{"formula": "LaNi2NO5", "sg": "P-1, no. 2", "xc": "r2SCAN+U", "heat of formation [eV/atom]": -1.7}
{"formula": "Y3BO3N2", "sg": "P-6m2", "xc": "DFT-HSE06", "calculated energy band gap [eV]": 3.8}
{"formula": "Gd2ZrO5", "sg": "Cmcm, no. 63", "xc": "DFT-r2SCAN", "magnetization M [μB/atom]": 0.0}
{"formula": "Dy2Mn3Co7", "sg": "P-3m1, no. 164", "xc": "DFT-r2SCAN", "volume [Å³/atom]": 14}
{"formula": "Sn2PO4", "sg": "C2, no. 5", "xc": "r2SCAN+rVV10", "heat of formation [eV/atom]": -1.8}
{"formula": "Cu2NiO2", "sg": "C2/c, no. 15", "xc": "r2SCAN+U", "modulus of elasticity in shear [GPa]": 23, "elastic modulus [GPa]": 64}
{"formula": "Cs2K2PtC2I2", "sg": "C2/m", "xc": "r2SCAN+rVV10", "volume [Å³/atom]": 37}
{"formula": "Cu5CoSc6O13", "sg": "Amm2, no. 38", "xc": "r2SCAN+U, by a search for non-collinear orders", "total magnetic moment allowing for noncollinear order [μB per formula unit]": 0.00}
{"formula": "MnCuPo2", "sg": "P4/nmm, no. 129", "xc": "DFT-r2SCAN", "modulus of elasticity in shear [GPa]": 8, "elastic modulus [GPa]": 21}
{"formula": "Sr3Lu2Fe2Nb2As2N6S", "sg": "I4/mmm, no. 139", "case": "(001) facet", "xc": "DFT-r2SCAN", "E_surf [J m-2]": 0.5}
{"formula": "Rb2PdCr2Te4", "sg": "Fmmm, no. 69", "xc": "r2SCAN+rVV10", "magnetization M [μB/atom]": 0.0}
{"formula": "Sr3NiO5", "sg": "P4/mmm, no. 123", "xc": "DFT-r2SCAN", "volumetric mass density [g cm⁻³]": 5.38, "energy relative to competing phases [meV/atom]": 50, "cohesive energy Ec [eV/atom]": 5.05, "DOS at the Fermi level [per eV per atom]": 0.49}